DFT results

bare WC(0001), ending in W, surface C atom (bonded to 6 W; 1.4 Å below the surface's top heavy atom; one of 12 alike) by r2SCAN ΔSCF on r2SCAN+rVV10 geometries (remark: its lab check passed, but had no case like this; the slab is probably too thin, so it may be 0.4 eV off) → carbon 1s electron binding energy below the Fermi level after calibration against a single experimental peak 283.19 eV, ΔE_B(C 1s) relative to the substrate line 0.66 eV, C 1s BE shift from the substrate line (initial-state part only) 0.67 eV, core-hole screening contribution to the C 1s BE shift relative to the substrate signal -0.01 eV
bare TiN(100) surface, C atom (bonded to O and W; one of 5 alike) of intact adsorbed W(CO)6, coverage 0.86 per nm² by r2SCAN ΔSCF on r2SCAN+rVV10 geometries (remark: its lab check passed, but had no case like this; a charge-transfer final state, so the main line may lie higher) → carbon 1s electron binding energy below the Fermi level after calibration against a single experimental peak 286.53 eV
bare Ir(111) surface, C atom (bonded to 3 H and Pt; C-Pt 2.05 Å) of intact adsorbed Pt(MeCp)Me3, coverage 0.98 per nm² by PBEsol ΔSCF on r2SCAN+rVV10 geometries (remark: its lab check passed, but had no case like this; a charge-transfer final state, so the main line may lie higher) → carbon 1s electron binding energy below the Fermi level after calibration against a single experimental peak 284.05 eV
Ru(0001)-(1×1)-H with H in all fcc hollows, C atom (bonded to 3 H, and to 3 Ru of the surface) of intact adsorbed CH2, coverage 0.99 per nm² by r2SCAN ΔSCF on r2SCAN+rVV10 geometries (remark: a bond of the surface opens) → carbon 1s electron binding energy below the Fermi level after calibration against a single experimental peak 283.88 eV
silanol-terminated SiO₂ (α-cristobalite, (101) face) with 4.9 single ≡Si–OH sites per nm², C atom (in C12H34HfN4; bonded to 3 H and N; C-N 1.48 Å; one of 3 alike) of reacted Hf(NEtMe)4 (turned into C12H34HfN4 (with H2 from the slab, on O)), coverage 0.61 per nm² by r2SCAN ΔSCF on r2SCAN+rVV10 geometries (remark: its lab check passed, but had no case like this; other products may be lower) → C 1s binding energy (referenced to the vacuum level of the adsorbate-free surface, calibrated to one measured line) 291.43 eV
bare W(110) surface, C atom (in C6H17N3Si; bonded to 3 H and N; C-N 1.45 Å) of reacted SiH(NMe2)3 (split into C6H18N3Si (on W) and H (on W)), coverage 0.88 per nm² by r2SCAN ΔSCF on r2SCAN+rVV10 geometries (remark: its lab check passed, but had no case like this; other products may be lower; the hole is probably overscreened in this small cell) → carbon 1s electron binding energy below the Fermi level after calibration against a single experimental peak 285.66 eV
bare Mo(110) surface, C atom (in C2H5; bonded to 2 H and C, and to 3 Mo of the surface) of reacted GaEt3 (split into C4H10Ga (on Mo) and C2H5 (on Mo)), coverage 0.89 per nm² by PBEsol ΔSCF on r2SCAN+rVV10 geometries (remark: its lab check passed, but had no case like this; other products may be lower) → carbon 1s electron binding energy below the Fermi level after calibration against a single experimental peak 284.72 eV
bare NiAl(110) surface, C atom (bonded to O and Ni; one of 2 alike) of intact adsorbed Ni(CO)4, coverage 1.08 per nm² by PBEsol ΔSCF on r2SCAN+rVV10 geometries (remark: its lab check passed, but had no case like this; partly dissociated, with a bond stretched by over 18%; at best metastable, as a reacted form is lower) → carbon 1s electron binding energy below the Fermi level after calibration against a single experimental peak 286.49 eV
bare Rh(111) surface, C atom (bonded to H and 2 C, and to 2 Rh of the surface) of intact adsorbed Ru(EtCp)2, coverage 1.01 per nm² by PBEsol ΔSCF on r2SCAN+rVV10 geometries (remark: its lab check passed, but had no case like this; partly dissociated, with a bond stretched by over 18%) → carbon 1s electron binding energy below the Fermi level after calibration against a single experimental peak 284.55 eV
bare RuAl(110) surface, C atom (in C14H17Ru; bonded to H and 2 C, and to 2 Ru of the surface) of reacted Ru(EtCp)2 (split into C14H17Ru (on Al and Ru) and H (on Ru)), coverage 1.00 per nm² by PBEsol ΔSCF on r2SCAN+rVV10 geometries (remark: its lab check passed, but had no case like this; other products may be lower) → carbon 1s electron binding energy below the Fermi level after calibration against a single experimental peak 284.81 eV
OH-terminated m-ZrO₂(1̄11) (4.5 bridging OH nm⁻²), C atom (in C9H24N3Zr; bonded to 3 H and C; one of 3 alike) of the adsorbed product of the step O-H* + Zr(NEtMe)4 → O-Zr(NEtMe)3* + HNEtMe, coverage 0.75 per nm² by PBEsol ΔSCF on r2SCAN+rVV10 geometries (remark: its lab check passed, but had no case like this; the product may have lower forms) → C 1s binding energy (referenced to the vacuum level of the adsorbate-free surface, calibrated to one measured line) 289.23 eV
hydroxylated (0001) surface of α-Al₂O₃ with a bridging OH density of 15.3 nm⁻², C atom (in C7H9Ru; bonded to H, 2 C and Ru; one of 4 alike) of the adsorbed product of the step O-H* + Ru(EtCp)2 → O-Ru(EtCp)* + EtCpH, coverage 0.73 per nm² by PBEsol ΔSCF on r2SCAN+rVV10 geometries (remark: its lab check passed, but had no case like this; the product may have lower forms) → C 1s binding energy (referenced to the vacuum level of the adsorbate-free surface, calibrated to one measured line) 288.50 eV
hydroxyl-covered monoclinic HfO₂(1̄11) with OH densities of 2.3 nm⁻² (terminal) and 2.3 nm⁻² (bridging), C atom (in C6H18HfN3O3; bonded to 3 H and N; one of 5 alike) of the adsorbed product of the step O-Hf(NMe2)3* + O3 → O-Hf(NMe2)2(NMeCH2-OOOH)* (earlier: Hf(NMe2)4 binds at O-H and loses NMe2 as HNMe2), coverage 0.76 per nm² by HSE06 ΔSCF on r2SCAN+rVV10 geometries (remark: its lab check passed, but had no case like this; the product may have lower forms) → C 1s binding energy (referenced to the vacuum level of the adsorbate-free surface, calibrated to one measured line) 290.27 eV
bare MgO(100), C atom (bonded to 3 H and C; one of 4 alike) of intact adsorbed Zr(NEtMe)4, coverage 0.71 per nm² by HSE06 ΔSCF on r2SCAN+rVV10 geometries (remark: its lab check passed, but had no case like this) → C 1s binding energy (referenced to the vacuum level of the adsorbate-free surface, calibrated to one measured line) 289.28 eV
gaseous bis(N,N'-diisopropylacetamidinato)magnesium (Mg(iPr-amd)2), C atom (bonded to H, N and 2 C; one of 4 alike), isolated molecule by RPBE ΔSCF on r2SCAN+rVV10 geometries (remark: its lab check passed, but lacked some of these elements) → E_B(C 1s) (E_vac = 0, calibrated to one experimental line) 290.80 eV, C 1s CLS relative to C coordinated to 4 H in an isolated CH₄ molecule -0.04 eV
AlN(10-10), with one NH2 on each top Al and one H on each top N, C atom (in C4H10AlO; bonded to 3 H and C; one of 2 alike) of the adsorbed product of the step N-H* + AlMe2(OiPr) → N-AlMe(OiPr)* + CH4, coverage 1.08 per nm² by r2SCAN ΔSCF on r2SCAN+rVV10 geometries (remark: its lab check passed, but had no case like this; the product may have lower forms) → C 1s binding energy (referenced to the vacuum level of the adsorbate-free surface, calibrated to one measured line) 289.26 eV
β-Si₃N₄(0001) (6.0 NH₂/nm², 6.0 NH/nm²), C atom (in C8H10O2Ru; bonded to 2 H, C and Ru; one of 2 alike) of the adsorbed product of the step Ru(dmbd)(CO)3 → Ru(dmbd)(CO)2* + CO (dmbd = 2,3-dimethylbutadiene), coverage 0.67 per nm² by r2SCAN ΔSCF on r2SCAN+rVV10 geometries (remark: its lab check passed, but had no case like this; the product may have lower forms) → C 1s binding energy (referenced to the vacuum level of the adsorbate-free surface, calibrated to one measured line) 287.75 eV
clean amorphous InGaZnO₄ surface, C atom (bonded to 2 H, C and Zn) of intact adsorbed ZnEt2, coverage 0.86 per nm² by HSE06 ΔSCF on r2SCAN+rVV10 geometries (remark: its lab check passed, but had no case like this; one small patch, and a learned potential made the glass; at best metastable, as a reacted form is lower) → C 1s binding energy (referenced to the vacuum level of the adsorbate-free surface, calibrated to one measured line) 289.31 eV
clean Si(100)-p(2×2) with buckled dimers, C atom (bonded to 3 C) of intact adsorbed Pt(MeCp)Me3, coverage 0.85 per nm² by r2SCAN ΔSCF on r2SCAN+rVV10 geometries (remark: its lab check passed, but had no case like this; partly dissociated, with a bond stretched by over 18%; at best metastable, as a reacted form is lower; less sure, as electrons probably drifted into a level that the hole pulls down) → C 1s binding energy (referenced to the vacuum level of the adsorbate-free surface, calibrated to one measured line) 289.52 eV
gaseous triphenylbismuth (BiPh3), C atom (bonded to H and 2 C; the 3rd highest in binding energy of 3 such; one of 6 alike), isolated molecule by HSE06 ΔSCF on r2SCAN+rVV10 geometries (remark: its lab check passed, but lacked some of these elements) → E_B(C 1s) (E_vac = 0, calibrated to one experimental line) 289.74 eV, C 1s CLS relative to C coordinated to 4 H in an isolated CH₄ molecule -1.10 eV
hydroxylated wurtzite ZnO(0001) (5.6 bridging OH/nm²), C atom (bonded to N and 2 C) of intact adsorbed aniline, coverage 0.92 per nm² by r2SCAN ΔSCF on r2SCAN+rVV10 geometries (remark: the slab has an unscreened polarization field; the slab's own field lowers the top's lines by roughly 0.2 eV against the substrate's; a bond of the surface opens) → C 1s binding energy (referenced to the vacuum level of the adsorbate-free surface, calibrated to one measured line) 289.77 eV
bare Co(0001), C atom (in C4H9S; bonded to 2 H and 2 C; one of 2 alike) of reacted BuSH (split into C4H9S (on Co) and H (on Co)), coverage 1.19 per nm² by RPBE ΔSCF on r2SCAN+rVV10 geometries (remark: its lab check passed, but had no case like this; other products may be lower; the hole is probably overscreened in this small cell) → carbon 1s electron binding energy below the Fermi level after calibration against a single experimental peak 284.67 eV
bare Cu(111) surface, C atom (bonded to 3 H and Al; one of 2 alike) of intact adsorbed AlMe3, coverage 1.14 per nm² by r2SCAN ΔSCF on r2SCAN+rVV10 geometries (remark: its lab check passed, but had no case like this) → carbon 1s electron binding energy below the Fermi level after calibration against a single experimental peak 282.86 eV
gaseous di-sec-butylamine (HNsBu2), C atom (bonded to 2 H and 2 C; one of 2 alike), isolated molecule by RPBE ΔSCF on r2SCAN+rVV10 geometries → E_B(C 1s) (E_vac = 0, calibrated to one experimental line) 290.16 eV, C 1s CLS relative to C coordinated to 4 H in an isolated CH₄ molecule -0.68 eV
gaseous bis(acetylacetonato)tin (Sn(acac)2), C atom (bonded to 3 H and C; one of 4 alike), isolated molecule by RPBE ΔSCF on r2SCAN+rVV10 geometries → E_B(C 1s) (E_vac = 0, calibrated to one experimental line) 290.45 eV, C 1s CLS relative to C coordinated to 4 H in an isolated CH₄ molecule -0.39 eV
gaseous tetrakis(diethylamido)titanium (Ti(NEt2)4), C atom (bonded to 2 H, N and C; one of 8 alike), isolated molecule by r2SCAN ΔSCF on r2SCAN+rVV10 geometries → E_B(C 1s) (E_vac = 0, calibrated to one experimental line) 290.64 eV, C 1s CLS relative to C coordinated to 4 H in an isolated CH₄ molecule -0.20 eV, initial-state C 1s chemical shift referenced to C bonded to 4 H atoms in the free CH₄ molecule 1.04 eV, final-state contribution to the C 1s core-level shift relative to C bonded to 4 H in gas-phase CH₄ -1.24 eV